According to rev-vdW-DF2, Zn_W in alpha-W (site fraction 1/32) has an electronic DOS in a window of about ±0.4 eV centered on the Fermi energy of 0.446 states/eV per atom.

At the PBE level, CuZrSiAs [P4/nmm] (biaxially strained by +2% in the ordered crystal's own (001) plane) shows an electronic DOS in a window of about ±0.4 eV centered on the Fermi energy of 0.202 states/eV per atom.